Computed values

half-Heusler MgPtSb [#216]; SCAN; density of states within about 0.2 eV of the Fermi level 0.408 states/eV per atom; mean Fermi velocity 8.134 10⁵ m/s
DyLaNi2C4 [#38]; GGA-PBEsol; density of states within about 0.2 eV of the Fermi level 1.000 states/eV per atom; spin polarisation near the Fermi level -69.91 %; largest spin moment on one atom 4.703 μB